First-principles data

According to r²SCAN, yttrium dititanate (Y<sub>2</sub>Ti<sub>2</sub>O<sub>7</sub>) in #12 has an average QTAIM atomic volume of Y of 13.1 Å^3, an average QTAIM atomic volume of Ti of 7.9 Å^3 and an average QTAIM atomic volume of O of 17.2 Å^3.
At the r²SCAN+rVV10 level, C2H4CdN8O2 in P-1 shows an average QTAIM atomic volume of Cd of 15.4 Å^3, an average QTAIM atomic volume of C of 6.2 Å^3, an average QTAIM atomic volume of O of 17.5 Å^3, an average QTAIM atomic volume of N of 12.5 Å^3 and an average QTAIM atomic volume of H of 1.8 Å^3.
According to r²SCAN+rVV10, Zn(IO<sub>3</sub>)<sub>2</sub>·2H<sub>2</sub>O in #2 has an average QTAIM atomic volume of Zn of 8.8 Å^3, an average QTAIM atomic volume of H of 1.5 Å^3, an average QTAIM atomic volume of I of 16.6 Å^3 and an average QTAIM atomic volume of O of 15.0 Å^3.
At the r²SCAN level, Y2IrAl8 in P4/mmm shows an average QTAIM atomic volume of Y of 15.5 Å^3, an average QTAIM atomic volume of Ir of 41.4 Å^3 and an average QTAIM atomic volume of Al of 16.3 Å^3.
At the r²SCAN level, W<sub>2</sub>NaK<sub>3</sub>O<sub>8</sub> in #15 shows an average QTAIM atomic volume of K of 19.5 Å^3, an average QTAIM atomic volume of Na of 8.4 Å^3, an average QTAIM atomic volume of W of 11.6 Å^3 and an average QTAIM atomic volume of O of 18.6 Å^3.
At the r²SCAN+rVV10 level, C<sub>6</sub>H<sub>10</sub>Cl<sub>2</sub>N<sub>2</sub> in #2 shows an average QTAIM atomic volume of C of 9.8 Å^3, an average QTAIM atomic volume of H of 4.4 Å^3, an average QTAIM atomic volume of N of 12.8 Å^3 and an average QTAIM atomic volume of Cl of 33.7 Å^3.
At the r²SCAN+rVV10 level, InZn<sub>2</sub>RbBr<sub>6</sub> in #15 shows an average QTAIM atomic volume of Rb of 28.1 Å^3, an average QTAIM atomic volume of Zn of 13.7 Å^3, an average QTAIM atomic volume of In of 34.2 Å^3 and an average QTAIM atomic volume of Br of 38.5 Å^3.
According to r²SCAN, AlRh<sub>4</sub>Ti<sub>2</sub>Y in #166 has an average QTAIM atomic volume of Y of 14.3 Å^3, an average QTAIM atomic volume of Ti of 10.1 Å^3, an average QTAIM atomic volume of Rh of 22.1 Å^3 and an average QTAIM atomic volume of Al of 5.7 Å^3.
According to r²SCAN+rVV10, Rb4Ag2SbAs in Amm2 has an average QTAIM atomic volume of Rb of 30.4 Å^3, an average QTAIM atomic volume of Ag of 32.4 Å^3, an average QTAIM atomic volume of Sb of 48.9 Å^3 and an average QTAIM atomic volume of As of 41.0 Å^3.
According to r²SCAN, Al<sub>2</sub>Ir<sub>2</sub>CoFeHf<sub>2</sub> in #115 has an average QTAIM atomic volume of Hf of 11.8 Å^3, an average QTAIM atomic volume of Fe of 14.6 Å^3, an average QTAIM atomic volume of Co of 14.5 Å^3, an average QTAIM atomic volume of Ir of 25.9 Å^3 and an average QTAIM atomic volume of Al of 6.3 Å^3.
At the r²SCAN level, silicon oxide phosphate (Si<sub>5</sub>O(PO<sub>4</sub>)<sub>6</sub>) in #148 shows an average QTAIM atomic volume of Si of 2.5 Å^3, an average QTAIM atomic volume of P of 2.6 Å^3 and an average QTAIM atomic volume of O of 14.9 Å^3.
At the r²SCAN level, HfCo3B2 in P6/mmm shows an average QTAIM atomic volume of Hf of 12.2 Å^3, an average QTAIM atomic volume of Co of 10.7 Å^3 and an average QTAIM atomic volume of B of 7.9 Å^3.
At the r²SCAN level, Pd<sub>8</sub>Ba<sub>2</sub>As in #38 shows an average QTAIM atomic volume of Ba of 23.7 Å^3, an average QTAIM atomic volume of Pd of 19.2 Å^3 and an average QTAIM atomic volume of As of 17.9 Å^3.
According to r²SCAN, Sr3Ag5In6 in Pmmn has an average QTAIM atomic volume of Sr of 20.1 Å^3, an average QTAIM atomic volume of Ag of 25.4 Å^3 and an average QTAIM atomic volume of In of 26.7 Å^3.
At the r²SCAN level, Al<sub>8</sub>Ni in #139 shows an average QTAIM atomic volume of Ni of 17.8 Å^3 and an average QTAIM atomic volume of Al of 14.7 Å^3.
According to r²SCAN, Al<sub>2</sub>MgGeN<sub>4</sub> in #121 has an average QTAIM atomic volume of Mg of 5.0 Å^3, an average QTAIM atomic volume of Al of 3.9 Å^3, an average QTAIM atomic volume of Ge of 8.8 Å^3 and an average QTAIM atomic volume of N of 16.7 Å^3.
According to r²SCAN, InMgSc<sub>2</sub>C in #123 has an average QTAIM atomic volume of Sc of 11.9 Å^3, an average QTAIM atomic volume of Mg of 6.2 Å^3, an average QTAIM atomic volume of In of 41.0 Å^3 and an average QTAIM atomic volume of C of 20.7 Å^3.
According to r²SCAN+rVV10, ZrRb<sub>2</sub>SeS<sub>2</sub> in #63 has an average QTAIM atomic volume of Rb of 29.2 Å^3, an average QTAIM atomic volume of Zr of 14.0 Å^3, an average QTAIM atomic volume of Se of 48.0 Å^3 and an average QTAIM atomic volume of S of 33.5 Å^3.
At the r²SCAN level, Ca<sub>7</sub>LiGe<sub>3</sub>H<sub>3</sub> in #62 shows an average QTAIM atomic volume of Li of 4.0 Å^3, an average QTAIM atomic volume of Ca of 15.4 Å^3, an average QTAIM atomic volume of Ge of 47.7 Å^3 and an average QTAIM atomic volume of H of 13.0 Å^3.
According to r²SCAN+rVV10, RbBa4P3O in I4/mcm has an average QTAIM atomic volume of Rb of 26.3 Å^3, an average QTAIM atomic volume of Ba of 28.2 Å^3, an average QTAIM atomic volume of P of 36.6 Å^3 and an average QTAIM atomic volume of O of 17.9 Å^3.
According to r²SCAN, LiMg2AtO6 in R3 has an average QTAIM atomic volume of Li of 3.3 Å^3, an average QTAIM atomic volume of Mg of 4.8 Å^3, an average QTAIM atomic volume of At of 11.3 Å^3 and an average QTAIM atomic volume of O of 14.9 Å^3.
At the r²SCAN level, TiBi<sub>3</sub>Ag<sub>3</sub>S<sub>8</sub> in #166 shows an average QTAIM atomic volume of Ag of 18.9 Å^3, an average QTAIM atomic volume of Bi of 21.9 Å^3, an average QTAIM atomic volume of Ti of 9.3 Å^3 and an average QTAIM atomic volume of S of 25.9 Å^3.
According to r²SCAN+U+rVV10, MoO<sub>5</sub>P in #85 has an average QTAIM atomic volume of Mo of 9.9 Å^3, an average QTAIM atomic volume of P of 2.7 Å^3 and an average QTAIM atomic volume of O of 13.4 Å^3.
At the r²SCAN+rVV10 level, InCs<sub>4</sub>SbCl<sub>12</sub> in #123 shows an average QTAIM atomic volume of Cs of 35.7 Å^3, an average QTAIM atomic volume of In of 13.4 Å^3, an average QTAIM atomic volume of Sb of 12.2 Å^3 and an average QTAIM atomic volume of Cl of 31.1 Å^3.